Simulation summary

## wurtzite aluminum nitride [P63mc, No. 186], pair made of a Ge atom occupying an Al lattice site and an O atom occupying a N lattice site, charge -1, spin 1/2, about C1 symmetry, nucleus: Al with 1 O at 1.84 Å and 3 N at 1.90 to 1.96 Å, 2.77 Å from the atom with the most spin
HSE results
remark: this charge is never the stable one; the isotropic part lacks core polarization
smallest-magnitude principal value of the ²⁷Al hyperfine tensor: 54.8 MHz
aluminum-27 A-tensor principal value ranked second by magnitude: 55.3 MHz
largest-magnitude principal value of the ²⁷Al hyperfine tensor: 86.6 MHz